Simulation summary

| formula | space group | system | theory | remark | electron affinity (EA) [eV] | measured |
|---|---|---|---|---|---|---|
| scandium copper telluride (ScCuTe$_{2}$) | P3m1 | (11$\bar{2}$0) facet, thickness t = 8.5 Å | r2SCAN meta-GGA | - | 3.9 | - |
| ordered Ge$_{0.5}$Si$_{0.5}$O$_{2}$(001) slab | P2$_{1}$ | thickness t = 21.1 Å | DFT (PBEsol) | - | 5.4 | - |
| orthorhombic KCNS(010) slab | - | thickness t = 13.1 Å | r²SCAN+rVV10 | - | 1.6 | - |
| ordered CdS$_{0.25}$Se$_{0.75}$(010) slab | Cm | thickness t = 8.5 Å | DFT (PBEsol) | - | 4.3 | - |
| Cu2O | Pn-3m | (111) surface, 4.9 Å film | DFT (PBE) | - | 4.5 | Cu2O (Pn-3m): electron affinity 3.1 eV (approximate value) |
| gallium phosphide (GaP) | - | film with its surfaces parallel to the (11$\bar{2}$0) planes, thickness ~8 Å, Sb replacing the outermost P atoms | HSE06@PBE | - | 3.5 | - |
| ordered Al$_{0.125}$Ga$_{0.875}$Te$_{0.25}$Se$_{0.25}$S$_{0.5}$ | - | two-dimensional (2D) nanosheet | r2SCAN meta-GGA | doubtful | 3.6 | - |
| indium gallium aluminum antimonide (InGaAlSb$_{3}$) | Cm | (010) facet, thickness t = 19.9 Å | PBE+D3 | - | 3.8 | - |